With WC, we obtain for Ta₄GeC₃ (P4̄3m, no. 215) (remark: doubtful: it includes the strain energy of another functional's geometry) a formation energy of 0.11 eV/atom.
With rev-vdW-DF2, we obtain for GeBiSbTe₄ (R3m, no. 160) ((0001) in-plane biaxial strain of -1%) (remark: doubtful: the gap is so narrow that the bands may be inverted) a hole mass (harmonic mean over directions) of 0.636 m_e.